DFT results

Within PBEsol, from the optical spectrum, BaSr2Hf6N9 (P-31m) (wavelength: 633, thickness: 10) is found to have a plasma energy of the free electrons of 4.86 eV.

MgIr2O6 (P321) was studied in r2SCAN, from the optical spectrum, where its plasma energy of the free electrons equals 0.97 eV.

In11HfSn4O24 (C2) (wavelength: 633, thickness: 10) was studied in r2SCAN+rVV10, from the optical spectrum, where its plasma energy of the free electrons equals 1.21 eV.

Within r2SCAN, from the optical spectrum, arsenic monoselenide (I4/mmm) is found to have a plasma energy of the free electrons of 4.41 eV.